Calculated properties

Formula	Space group	Case	Theory	Remark	Result
hydroxylated monoclinic ZrO2(-111), with 4.5 bridging OH per nm²	-	reaction O-H* + InMe3 → O-InMe2* + CH4 (first ligand exchange), 1.33 nm² cell	r2SCAN+rVV10	-	length of the new In-O bond in the product 2.16 Å
a-GaZnO (Ga:Zn = 5:1)	-	Ga atom (neighbours O at 1.84, 1.85, 1.90 and 2.28 Å; nearest metal Ga at 2.96 Å; 2.5 Å from the defect) with the most spin in its sphere at an O vacancy (charge +1; the missing O was bonded to 2 Ga and 1 Zn; nearest metals Ga at 1.7 Å, Ga at 2.5 Å, Zn at 2.8 Å, Ga at 3.4 Å and Ga at 3.6 Å)	LAK on r2SCAN geometries	a learned potential made the glass; it may ionize in a larger cell; this form is never the stable one in HSE06	net s spin on the atom (in its PAW sphere) 0.082 electrons; net p spin on the atom (in its PAW sphere) 0.059 electrons; net d spin on the atom (in its PAW sphere) 0.006 electrons
(Al,Ga):ZrO<sub>2</sub>, tetragonal P42/nmc, 3.12% Al plus 3.12% Ga cation-site substitution with compensating vacancies on 1.56% of O sites	-	fully relaxed, single Zr<sub>30</sub>AlGaO<sub>63</sub> SQS	r2SCAN+rVV10	-	mean Born effective charge of Al 3.24 e; mean Born effective charge of Zr 5.38 e; mean Born effective charge of Ga 3.33 e; mean Born effective charge of O -2.67 e
amorphous indium gallium zinc oxide with an atomic ratio of In:Ga:Zn = 5:1:6	-	O atom (bonded to 1 In and 3 Zn; 2.81 Å from the defect) at interstitial H (charge -1; as H on metal; nearest metals Zn at 1.7 Å, Zn at 1.7 Å, Zn at 1.8 Å, In at 2.9 Å and Zn at 3.3 Å)	HSE06 on r2SCAN geometries	such values missed their lab check; a learned potential made the glass; usually not the lowest form at this charge; includes a lasting rearrangement of the glass	quadrupole coupling C_Q of ¹⁷O -3.84 MHz
Nb(110) with a terrace Br coverage of 0.8 nm⁻²	-	etch step *NbBr3 + *Br → NbBr4(g) (the Nb is an adatom, and takes Br from the terrace), 1.23 nm² slab cell	rev-vdW-DF2//r2SCAN+rVV10	not checked against measurements; the open-shell product is less sure; the saddle may be that of another motion	overall barrier (largest rise from any state to a later one, desorption included) 6.28 eV
oxygen vacancy near the interface of silicon (110) with SiO<sub>2</sub>	-	5.5 Å from interface 2 in a-SiO<sub>2</sub>, coordinated by 2 Si	HSE06 hybrid DFT	one site in one model; one charge is only metastable; not converged with the cell's size; this method missed its lab check	transition level above valence band of amorphous SiO2 (+2/0) 2.74 eV; transition level below conduction band of amorphous SiO2 (+2/0) 4.73 eV
rutile TiO<sub>2</sub> supercell (8 formula units) containing 1 interstitial H plus 1 Lu substituting for Ti	-	most stable ordering identified (P1), optimized at zero stress, undistorted rutile axes labeled so that a ≤ b	DFT (PBEsol)	not checked against measurements	lattice constant a 4.609 Å; lattice constant b 4.733 Å; lattice constant c 3.003 Å; volume per formula unit 32.72 Å³; largest deviation of a cell angle from 90° 2.5 degrees
CaF<sub>2</sub>(111)	-	top Ca atom (originally bonded to 7 F) carrying 1 acac (the surface has 1 F fewer), 1.52 nm² slab cell	r2SCAN+rVV10	-	Bader charge of the Ca atom 1.69 e; total Bader charge of the ligands -0.84 e; outward displacement of the Ca atom -0.01 Å; length of the Ca atom's shortest bond to the surface 2.30 Å; number of the Ca atom's remaining bonds to the surface 6
NiBr + Br⁻ channel of DEA to gaseous NiBr<sub>2</sub>	-	-	ωB97M-V//ωB97X-D3(BJ)	not checked against measurements	thermochemical threshold energy at 0 K -0.22 eV
BePd<sub>3</sub>	Cmcm, orthorhombic	relaxed using the r2SCAN functional, a the shortest axis and b the longest	PBEsol + Boltzmann transport with a constant mean free path	the same calculation in r2SCAN missed its lab check	ordinary weak-field Hall coefficient at 295 K (negative if electron-like) (field along a) -1.62 ×10⁻¹⁰ m³/C; ordinary weak-field Hall coefficient at 295 K (negative if electron-like) (field along b) -2.27 ×10⁻¹⁰ m³/C; ordinary weak-field Hall coefficient at 295 K (negative if electron-like) (field along c) -1.27 ×10⁻¹⁰ m³/C; ordinary weak-field Hall coefficient at 295 K (negative if electron-like) (averaged over directions) -1.72 ×10⁻¹⁰ m³/C
tungstenite (WS<sub>2</sub>)	P6<sub>3</sub>/mmc, hexagonal	Au<sub>i</sub> defect	DD-RSH-CAM	a lower state may be missing; a charge may not be stable; this method missed its lab check on levels	zero phonon line (hole capture at charge 0) 1.23 eV; relaxation energy (hole capture at charge 0) 0.14 eV; emission peak if radiative (hole capture at charge 0) 1.08 eV; emission width at 300 K (hole capture at charge 0) 0.21 eV
wurtzite GaN	P63mc	interstitial F next to interstitial H, charge 0, Cs symmetry, atom: the defect's F, with 1 H, 3 Ga and 5 N as neighbours	r2SCAN meta-GGA	-	on-site force constant (stiffest axis, with all other atoms held) 15.0 eV/Å²; on-site force constant (middle axis, with all other atoms held) 10.6 eV/Å²; on-site force constant (softest axis, with all other atoms held) 9.66 eV/Å²
amorphous InGaZnO<sub>4</sub> with a low mass density of 5.53 g cm⁻³	-	O atom (neighbours Ga at 1.86 Å (which has 4 O), In at 2.10 Å (5 O), In at 2.10 Å (4 O); 2.46 Å from the defect) at interstitial H (charge 0; as H on metal; nearest metals Zn at 1.8 Å, In at 2.2 Å, In at 3.0 Å, Zn at 3.1 Å and Zn at 3.3 Å)	LAK on r2SCAN geometries	a learned potential made the glass; the structure isn't a minimum in HSE06; this form is never the stable one in HSE06	net s spin on the atom (in its PAW sphere) 0.003 electrons; net p spin on the atom (in its PAW sphere) 0.047 electrons
CH<sub>3</sub>CCH surface species on a NiSi<sub>2</sub>(111) slab with silicon termination	-	-	rev-vdW-DF2	-	zero-point energy change on adsorption 0.08 eV; net Bader charge on the adsorbate -1.38 e; work function change on adsorption (one adsorbate per 1.15 nm²) -0.38 eV; highest harmonic wavenumber of the adsorbate 2995 cm-1
gadolinium- and titanium-doped Pca2_1 HfO<sub>2</sub> with the two dopants on 12.5% and 6.25% of the cation sites respectively and 3.12% of the O sites vacant for charge compensation	-	unstressed, one Hf<sub>26</sub>Gd<sub>4</sub>Ti<sub>2</sub>O<sub>62</sub> special quasi-random structure, single-domain, long axis labelled 1, positive 3 along the polarization relative to the fluorite parent phase	HSE06 hybrid DFT	not checked against measurements; the polar phase is strongly distorted	elastic constant C44 79 GPa; elastic constant C55 67 GPa; elastic constant C66 90 GPa
bare Ru(0001) surface	-	reaction Hf(NEtMe)4 → Hf(NEtMe)3* + NEtMe* (Hf(NEtMe)4 = tetrakis(ethylmethylamido)hafnium) at a full inhibitor layer of ethanol (bound by EtOH → C2H5O* + ½ H2; 5.7 per nm²), less one molecule per cell,, in-plane cell area 1.57 nm²	r2SCAN+rVV10	not checked against measurements; from a constrained structure, not a true saddle; the inhibitors move aside, over an unknown barrier	transition-state energy (relative to the separated reactants) 0.19 eV; activation barrier (from the adsorbed state) 0.98 eV; shift of the transition-state energy by the inhibitor (inhibited less uninhibited surface, each at its best site) 3.27 eV
(Ca, Hf)-codoped w-GaN with Ca on 16.7% and Hf on 16.7% of cation sites	-	film orientation (0001), +2% biaxial strain, Ga<sub>32</sub>Ca<sub>8</sub>Hf<sub>8</sub>N<sub>48</sub> simulation cell, one quasi-random structure	r2SCAN+rVV10	not checked against measurements	lattice constant a 3.415 Å; lattice constant c 5.177 Å
amorphous Al2O3 with 7.2 OH per nm²	-	reaction Mo(CO)6 → Mo(CO)5* + CO at a full inhibitor layer of HCOOH (bound by HCOOH + OH* → CHO2* + H2O; 4.5 per nm²), 1.11 nm² cell, gas at 10 Pa	transition-state theory on ωB97M-V//r2SCAN+rVV10	not checked against measurements; from a constrained structure, not a true saddle; one patch of a glass that a learned potential made; the slab has a lower form; with estimated vibrations	log10 of the rate constant of the reaction from the adsorbed state in s⁻¹ (250 °C) -9.0
rutile GeO2	P42/mnm	interstitial H, charge +1, Cs symmetry, local vibrational mode: the 3rd highest of 4, a bend or wag of H across its bond to O	HSE06 at r2SCAN's lattice	-	harmonic wavenumber 964 cm-1
transition state in the aqueous cleavage of the Si-C bond of Si(OSiH3)3-CH3 (a cluster model of a low-k organosilicate) by acid hydrolysis with H3O⁺	-	3 further explicit waters, etchant at 1 mol/L, direct path with no adduct; at this point: Si-O forms, Si-C breaks and 3 H transfers	ωB97M-V/SMD//B3LYP-D4	-	Si-C Wiberg bond order (bond to the leaving group) 0.45; intrinsic atomic orbital charge on the central Si 1.93 e; intrinsic atomic orbital charge on the leaving C -0.89 e; Si-O Wiberg bond order (forming bond) 0.03
the gas-phase dissociative electron attachment e⁻ + ZrF4(thf) → ZrF4⁻ + THF	-	thf: tetrahydrofuran	ωB97M-V//ωB97X-D3(BJ)	not checked against measurements	thermochemical threshold energy at 0 K 0.45 eV
AlN	-	Si<sub>Al</sub>-B<sub>Al</sub> associate, lowest formation energy configuration for each q	HSE06 hybrid DFT	not checked against measurements	transition level above valence band (+1/0) 4.97 eV; pressure coefficient of the transition level's height above the valence band (+1/0) 18 meV/GPa; pressure coefficient of the transition level's depth below the conduction band (+1/0) 25 meV/GPa
Fe3C-type Pd<sub>3</sub>Si	-	after r2SCAN structural relaxation, unit cell with c < a < b	PBEsol + Boltzmann transport with a constant relaxation time	the same calculation in r2SCAN missed its lab check on Hall coefficients for a constant mean free path	ordinary weak-field Hall coefficient at 295 K (negative if electron-like) (field along a) 13.8 ×10⁻¹⁰ m³/C; ordinary weak-field Hall coefficient at 295 K (negative if electron-like) (field along b) -8.89 ×10⁻¹⁰ m³/C; ordinary weak-field Hall coefficient at 295 K (negative if electron-like) (field along c) 8.97 ×10⁻¹⁰ m³/C; ordinary weak-field Hall coefficient at 295 K (negative if electron-like) (averaged over directions) 4.64 ×10⁻¹⁰ m³/C
BN(C(CH<sub>3</sub>)(NCH(CH<sub>3</sub>)<sub>2</sub>))(CH(CH<sub>3</sub>)<sub>2</sub>) adsorbate on the (0001) face of cobalt	-	-	r2SCAN+rVV10//rev-vdW-DF2	the same calculation in rev-vdW-DF2 missed its lab check	formation energy (against BH3(g), NH3(g), CH4(g) and H2(g)) 4.53 eV